Computed values

[PBEsol] Cs2PuCl6 (P-3m1), (11-20) in-plane biaxial strain of +2.4%, no out-of-plane cell relaxation: mean nearest-neighbour (NN) spacing = 2.823 Å, shortest Cs–X distance (X in the first shell) = 3.689 Å, d_max from Cs to its first coordination shell = 3.845 Å
[HSE06] CsKNaSb (P-3m1): cell volume per atom = 42.1 A^3/atom
[LDA] CdGa2HfO6 (P-3m1) (remark: doubtful): hole effective mass (harmonic mean over directions) = 1.572 m_e
[TASK] ScGa2Al2N5 (R3m), under biaxial strain of -0.5% in the (0001) plane: computed min. direct gap = 3.840 eV